Computed values

BiSc5Si2 (#69)
functional: PBEsol
density of states within about 0.4 eV of the Fermi energy: 1.200 states/eV per atom

AlS3Y4 (#65), neutral yttrium self-interstitial, 32-atom cell, from the pure elements
functional: LDA
remark: doubtful: it includes the strain energy of another functional's geometry
energy of formation: 2.8 eV

Sc6Au5Ga (C2/m), neutral N interstitial, 36-atom cell
functional: HSE12
density of states within about 0.4 eV of the Fermi energy: 0.404 states/eV per atom

Co4NiCu (P3m1)
functional: r2SCAN
enthalpy of formation: 0.0 eV per atom

AgSTl(0 1 0) surface (#62), 6.5 Å film
functional: MS0
remark: doubtful: it includes the strain energy of another functional's geometry
surface energy γ: 0.2 J/m^2

BeHgS2 (#115), boron substituting for beryllium, 1 in 8
functional: HSE06
remark: doubtful: it includes the strain energy of another functional's geometry
substitution energy: 3.7 eV

Ba2Ga4Pd3Sn (#21), potassium substituting for barium, 1 in 6
functional: AM05
remark: doubtful: it includes the strain energy of another functional's geometry
substitution energy: 1.7 eV

MnPd6In (P4/mmm), Pb substituting for In, 1 in 4
functional: r2SCAN+rVV10
density of states within about 0.4 eV of the Fermi energy: 0.710 states/eV per atom
spin polarisation of the electronic states near the Fermi level: -5.12 %
net μ_spin per cell: 18.6 Bohr magnetons
max. atomic spin moment ms: 4.209 Bohr magnetons

ordered Cs0.5Na0.5Li2Bi (#156)
functional: PBEsol+SOC
remark: doubtful: it includes the strain energy of another functional's geometry
enthalpy of formation: -0.4 eV per atom

Ti4Zn (#139), neutral vacant titanium site (next to 12 Ti), 25-atom cell
functional: r2SCAN
density of states within about 0.4 eV of the Fermi energy: 1.126 states/eV per atom

Si6TaTi2(0 0 1) surface (#21), 13.1 Å film
functional: r2SCAN
electron work function: 3.9 eV

V2Rh3 (Immm), (010) surface, 5.4 Å film
functional: PBEsol
density of states within about 0.2 eV of the Fermi energy: 1.476 states/eV per atom
spin polarisation of the electronic states near the Fermi level: 9.00 %